Simulation summary

intermetallic MoPt$_{2}$Au (P4/mmm)
functional: r²SCAN
elastic constant (C11): 368 GPa
elastic constant (C12): 136 GPa
elastic constant (C13): 186 GPa
elastic constant (C33): 291 GPa
elastic constant (C44): 62.3 GPa
elastic constant (C66): 69.6 GPa

RbIn2MoF8 (C2/m)
functional: r2SCAN+U
site moments (Mo): 1.73 μB

WNi9Al2 (P4/mmm)
functional: r²SCAN
resistivity times mean free path along worst axis: 70.3 ×10⁻¹⁶ Ω m²

Hf$_{2}$SbTe$_{2}$ (R$\bar{3}$m)
functional: r2SCAN+rVV10
unscreened plasma energy of free electrons: 3.36 eV
least unscreened plasma energy over polarisations: 1.49 eV
lowest plasmon: 6.36 eV
sunlight absorbed by an opaque piece: 59 %
daylight through a 10 nm film: 42 %
width of hyperbolic range: 0.29 eV

cobalt gallium fluoride (CoGa$_{2}$F$_{9}$) (C2/m)
functional: HSE06
calculated band gap: 4.13 eV

rhodium zirconium telluride (RhZr$_{2}$Te$_{4}$) (C2/m)
functional: r2SCAN+rVV10
volume: 25.1 Å³/atom

intermetallic YBi$_{3}$ (Pmm2)
functional: r2SCAN+rVV10
permittivity at 633 nm (ε1): -2.5
permittivity at 633 nm (ε2): 31

Mn2GeS4 (Pnma)
functional: r2SCAN shifted to the HSE06 gap
refractive index at long wavelengths: 2.49
electronic permittivity: 6.21
refractive index at 589 nm: 2.66
birefringence at long wavelengths: 0.142
birefringence at 589 nm: 0.184
onset of direct absorption at 1 per μm: 2.65 eV

Ti2CrMn5B2 (P4/mbm)
functional: r²SCAN
states at the Fermi level per eV per atom of its element (Ti 3d): 0.58
states at the Fermi level per eV per atom of its element (Cr 3d): 0.33
states at the Fermi level per eV per atom of its element (Mn 3d): 0.59
states at the Fermi level per eV per atom of its element (B 2p): 0.075

cadmium indium vanadium fluoride (CdInVF$_{6}$) (C2)
functional: r2SCAN+U
net moment: 0.22 μB/atom

InAl2CrSe6 (C2/c)
functional: r2SCAN shifted to the HSE06 gap
refractive index at long wavelengths: 2.79
electronic permittivity: 7.77
refractive index at 589 nm: 3.26
birefringence at long wavelengths: 0.034
birefringence at 589 nm: 0.122
onset of direct absorption at 1 per μm: 1.71 eV

Ta3Nb2Ru (Imma)
functional: r²SCAN
electrons per atom (filled shells, Ta 5d): 3.9
band centre from the Fermi level (filled shells, Ta 5d): -2.09 eV
electrons per atom (filled shells, Nb 4d): 4.4
band centre from the Fermi level (filled shells, Nb 4d): -1.83 eV
electrons per atom (filled shells, Ru 4d): 7.2
band centre from the Fermi level (filled shells, Ru 4d): -2.88 eV

ytterbium zirconium arsenide (YbZrAs$_{2}$) (R$\bar{3}$m)
functional: r²SCAN
electrons per atom (filled shells, As 4p): 3.8
band centre from the Fermi level (filled shells, As 4p): -2.91 eV

PrNdO2Cl2 (P4mm)
functional: r²SCAN
electron density of states mass: 0.53 m_e
effective density of conduction states at 300 K: 9.6e+18 per cm³
distance to the next conduction band: 0.43 eV
hole mass: 2.6 m_e
hole density of states mass: 14 m_e
effective density of valence states at 300 K: 1.4e+21 per cm³

zinc manganese chromium sulfide (ZnMnCrS$_{4}$) (Imma)
functional: HSE06
calculated gap of one spin: 1.84 eV

intermetallic Rh$_{2}$Ga (Pnma)
functional: r²SCAN
unscreened plasma energy of free electrons: 3.35 eV
least unscreened plasma energy over polarisations: 2.51 eV
lowest plasmon: 19.89 eV
plasmonic quality −ε1/ε2 at 633 nm: 0.30
sunlight absorbed by an opaque piece: 34 %
daylight through a 10 nm film: 16 %

intermetallic Ca$_{12}$Ag$_{6}$Sn (Im$\bar{3}$)
functional: r²SCAN
mean Bader basin volume (Ca): 18.9 Å³
mean Bader basin volume (Ag): 46.3 Å³
mean Bader basin volume (Sn): 70.0 Å³

CuSeO3·2H2O (P212121)
functional: r²SCAN
electron density of states mass: 10 m_e
effective density of conduction states at 300 K: 8.3e+20 per cm³
distance to the next conduction band of its spin: 0.04 eV
hole mass: 13 m_e
hole density of states mass: 12 m_e
effective density of valence states at 300 K: 1.1e+21 per cm³

VZn15 (P-6m2)
functional: r²SCAN
mean Bader charge (V): 0.78 e
mean Bader charge (Zn): -0.05 e

VCo2Al3 (P4/mmm)
functional: r²SCAN
interband ε2 (3 eV): 13
interband ε2 (5 eV): 8.7

intermetallic AuZn (I4$_{1}$/amd)
functional: r²SCAN
field gradient Vzz (Zn): 1.85 ×10²¹ V/m²
field gradient's asymmetry (Zn): 0.00
quadrupole coupling size (Zn): 5.46 MHz
highest NQR line (Zn): 1.64 MHz

lithium yttrium actinium selenide (Li$_{3}$YAc$_{2}$Se$_{6}$) (C2/m)
functional: r2SCAN + SOC
valence spin splitting: 0.00 meV
valence spin splitting coefficient α: 0.00 eV Å
conduction spin splitting: 0.00 meV
conduction spin splitting coefficient α: 0.00 eV Å

intermetallic FeNiRh$_{2}$ (P4/mmm)
functional: r²SCAN
bulk modulus: 213 GPa

copper indium gallium telluride (Cu$_{2}$InGaTe$_{4}$) (I$\bar{4}$)
functional: r2SCAN+rVV10
electron density of states mass: 0.072 m_e
effective density of conduction states at 300 K: 4.9e+17 per cm³
distance to the next conduction band: 0.68 eV
hole mass: 0.47 m_e
hole density of states mass: 1.3 m_e
effective density of valence states at 300 K: 3.6e+19 per cm³